When the (010) surface of K2Cd(SeO4)2·2H2O (P-1) is calculated with r²SCAN, the E_surf is 0.2 J m-2.

We ran r²SCAN on a (110)-oriented surface of sodalite-type Ca4Al6O12S (I-43m) and found that its E_surf is 1.5 J m-2.

When the (113) surface of ZrTiPd (Amm2) is calculated with r²SCAN, the E_surf is 1.8 J m-2.

We ran r²SCAN on a (10-11)-oriented surface of hexagonal LaCu5Sn (P6_3/mmc) and found that its E_surf is 1.3 J m-2.

When a (100)-oriented surface of triclinic Mg15PdHf8O32 (P1) is calculated with r²SCAN, the E_surf is 0.8 J m-2.

We ran r²SCAN on a (011)-oriented surface of orthorhombic Y5Se3 (Pnma) and found that its E_surf is 0.6 J m-2.

When the (101) surface of Cu2GeSe2S (Imm2) is calculated with r²SCAN, the E_surf is 0.3 J m-2.

When a (20-21)-oriented surface of hexagonal ScTi (P-6m2) is calculated with r²SCAN+rVV10, the E_surf is 1.6 J m-2.